Sc3Pt2Al intermetallic (Immm, orthorhombic) ((001)-plane biaxial strain: -3%) was studied in MACE-MPA-0 (machine-learned potential) (remark: without LO-TO splitting), where its highest phonon wavenumber at q = 0 (without LO–TO splitting) equals 382 cm⁻¹.

Ca2Zn2SiAl (P-6m2, hexagonal) was studied in SG4, where its average volume per atom equals 20.8 Å^3/atom.

Mg2CdZnO4 (magnesium cadmium zinc oxide) (P4mm, tetragonal) ((001)-plane biaxial strain: -3%) was studied in BLYP (remark: doubtful: it relaxed to a cell whose proportions differ from the given one's by over 8%), where its theoretical bandgap equals 0.45 eV.

Within vdW-DF, AlGeTe2 (R-3m, rhombohedral) is found to have a density of states within about 0.2 eV of the Fermi energy of 0.413 states/eV per atom and a mean carrier speed at the Fermi energy of 7.042 10⁵ m/s.